{"compound": "In2Ga3N5", "space_group": "R3m", "method": "PET-OMat-S+D3(BJ) (machine-learned potential)", "volume per atom [A^3/atom]": 13.2}
{"compound": "SrSbP", "space_group": "P4/nmm", "method": "GGA-PBEsol", "remark": "doubtful: the k-mesh, or the interpolation on it, may be too coarse", "DOS near E_F (about ±0.2 eV) [states/eV per atom]": 0.093}
{"compound": "TiO2", "space_group": "Pnma", "method": "Buckingham (force field)", "remark": "doubtful: it relaxed to a cell whose proportions differ from the given one's by over 8%", "total-energy difference E − E_C2/m [meV per atom]": 189.7}
{"compound": "rock-salt NbC", "space_group": "Fm-3m", "method": "WC", "electronic density of states at the Fermi level N(E_F) [states/eV per atom]": 0.376, "Fermi-surface average of v_F [10⁵ m/s]": 8.003}